Computed values

Within r2SCAN+rVV10, the etch step (*O)3SiF + HF(g) + HF(g) → (*O)2SiF2 + *OH + HF(g) (HF breaking the Si-O back bond, with a second HF as the proton's relay) on amorphous SiO2 with a free OH density of 1.4 nm⁻² (at the Si that starts bonded to F at 1.58, O at 1.62, O at 1.64 and O at 1.66 Å, whose 1.66 Å bond breaks, 1.45 nm² cell) (remark: not checked against measurements; a lower adsorbed state, with the proton already passed, may exist; one patch of a glass that a learned potential made; one site of one small amorphous model; the surface is metastable, as it has a lower form) is found to have a co-adsorption energy of both molecules before reaction (negative if bound) of -1.34 eV. Within ωB97M-V//r2SCAN+rVV10, the etch step (*Ge)2(*SiH)SiF + HF(g) + H2O(g) → (*Ge)2SiF2 + *SiH2 + H2O(g) (HF breaking the Si-Si dimer bond, with H2O as the proton's relay; Ge in place of two of the site's Si neighbours) on silicon (100)-(2×1) with a single hydrogen on each dimer atom (1.18 nm² cell) (remark: not checked against measurements) is found to have a co-adsorption energy of both molecules before reaction (negative if bound) of -0.77 eV, a reaction energy (from the separated reactants to the separated products) of -1.65 eV, a reaction energy (from the separated reactants to the adsorbed products, before desorption) of -1.89 eV and a desorption energy of the gaseous product of 0.24 eV.